Computed values

Calculations on CsTlH₂F₄ [I422, #97] with r2SCAN yield a mean Bader basin volume V_Bader of Cs of 33.0 Å³, a mean Bader basin volume V_Bader of Tl of 30.9 Å³, a mean Bader basin volume V_Bader of H of 0.9 Å³ and a mean Bader basin volume V_Bader of F of 17.1 Å³.

With r2SCAN, we obtain for RhY₄Se₂S [P2/m, #10] a mean Bader basin volume V_Bader of Y of 15.8 Å³, a mean Bader basin volume V_Bader of Rh of 32.6 Å³, a mean Bader basin volume V_Bader of Se of 32.3 Å³ and a mean Bader basin volume V_Bader of S of 28.0 Å³.

Calculations on ReFeNa₂O₆ [R-3, #148] with r2SCAN+U yield a mean Bader basin volume V_Bader of Na of 7.9 Å³, a mean Bader basin volume V_Bader of Fe of 7.4 Å³, a mean Bader basin volume V_Bader of Re of 8.5 Å³ and a mean Bader basin volume V_Bader of O of 13.1 Å³.

Calculations on C₂₀H₁₂ClNO₄S [P-1, #2] with r2SCAN+rVV10 yield a mean Bader basin volume V_Bader of C of 9.5 Å³, a mean Bader basin volume V_Bader of H of 6.2 Å³, a mean Bader basin volume V_Bader of O of 16.8 Å³, a mean Bader basin volume V_Bader of N of 11.3 Å³, a mean Bader basin volume V_Bader of S of 23.8 Å³ and a mean Bader basin volume V_Bader of Cl of 29.7 Å³.

With r2SCAN, we obtain for Zn₂Ca₆N [Fm-3m, #225] a mean Bader basin volume V_Bader of Ca of 17.9 Å³, a mean Bader basin volume V_Bader of Zn of 54.7 Å³ and a mean Bader basin volume V_Bader of N of 19.6 Å³.

With r2SCAN, we obtain for Ti₅Hf₅Ge₆ [Amm2, #38] a mean Bader basin volume V_Bader of Hf of 16.9 Å³, a mean Bader basin volume V_Bader of Ti of 11.4 Å³ and a mean Bader basin volume V_Bader of Ge of 22.7 Å³.

Calculations on In₄Mg₇ [P-6m2, #187] with r2SCAN yield a mean Bader basin volume V_Bader of Mg of 8.7 Å³ and a mean Bader basin volume V_Bader of In of 49.0 Å³.

Calculations on Ga₂In₂Ca₃ [C2/m, #12] with r2SCAN yield a mean Bader basin volume V_Bader of Ca of 16.1 Å³, a mean Bader basin volume V_Bader of In of 42.4 Å³ and a mean Bader basin volume V_Bader of Ga of 28.4 Å³.